First-principles data

Compound  Space group  System  Method  Remark  CBM depth below vacuum [eV]
(100) Al3As2Bi surface  No. 119  10.4 Å film  GGA-PBE  -  4.43
GaAlAs2  P3m1  (11-20) surface, 8.1 Å film  HSE06@PBE  -  3.52
SnSSe  No. 156  2D slab, 1 layer  r²SCAN+rVV10  doubtful  5.40
(11-20) LuCuS2 surface  No. 156  5.7 Å film  GGA-PBEsol  -  3.46